Simulation summary

1. Nb4O5 in P42/nmc, +2.4% biaxial strain in the (100) plane, other dimensions held: PET-MAD-S 1.6 (machine-learned potential) energy relative to the unstrained cell 21.67 meV/atom, mean in-plane stress, positive in tension 11.67 GPa
2. TiSnPtS6 in No. 146, +2% (0001) biaxial strain: LDA (remark: doubtful: it relaxed to a cell whose proportions differ from the given one's by over 8%) energy relative to the unstrained cell 6.956 meV/atom, mean in-plane stress, positive in tension 2.413 GPa
3. Hf2ZrSn2Se10 in No. 164, +2% (0001) biaxial strain: r2SCAN+D3(BJ) energy relative to the unstrained cell 8.481 meV/atom, mean in-plane stress, positive in tension 2.607 GPa
4. YAlGeO5 in No. 55, [100]–[001] shear strain: +2.25%: r2SCAN energy relative to the unstrained cell 1.908 meV/atom, shear stress 2.550 GPa